Calculations on Mo2Cr3Fe (R-3m) (at 4 GPa) with LDA yield a V/N of 12.0 Å3/atom.

With r²SCAN, we obtain for AlB4N5 (I-4) (under 8 GPa pressure) a lattice parameter along the a axis of 5.899 angstrom, a cell parameter along the c axis of 3.765 angstrom, a theoretical density of 3.555 g cm⁻³, a mean NN distance of 1.586 angstrom, a shortest bond length from N to its first coordination sphere of 1.556 angstrom and a longest N bond length in the first coordination shell of 1.608 angstrom.

Calculations on La4NiPt3Si4 (C2) (at 1 GPa) with HSE06 yield a V/N of 21.4 Å3/atom.

Calculations on Y6Pt3Al2Ga (C2) with PET-OMat-S (machine-learned potential) yield a Debye characteristic temperature from elastic data of 199.4 K.